Calculated properties

Task: estimate the r²SCAN result for Ca$_2$C in P4$_2$/mnm, tetragonal.
Answer: mean atomic volume 23.9 Å3/atom

Task: estimate the r²SCAN result for NaBa$_2$B$_{17}$C in P4mm, tetragonal.
Answer: mean atomic volume 10.6 Å3/atom

Task: estimate the r²SCAN+rVV10 result for Si$_3$PS in C2/m, monoclinic.
Answer: elastic shear modulus 30 GPa and tensile modulus 71 GPa

Q: What does HSE give for Mg4VO5 in R-3m?
A: The mean atomic volume is 9.4 Å3/atom.